Calculated properties

Crystal & Symmetry & System & Method & Total hafnium spin population [electrons] & Total oxygen spin population [electrons] & Total technetium spin population [electrons] \\
\hline
monoclinic HfO2 & P21/c & Tc on Hf's site, charge +2, spin 1/2, about C1 symmetry & PBEsol on HSE06 geometries & 0.03 & 0.27 & 0.71 \\